{"compound": "FePtB2", "space_group": "Pmc21", "method": "PET-OMat-S (machine-learned potential)", "elastic Debye temperature [K]": 358.7}
{"compound": "CuAu-ordered GaAs0.5P0.5", "system": "(1+1) SL", "method": "GFN1-xTB (tight binding)", "elastic Debye temperature [K]": 319.8}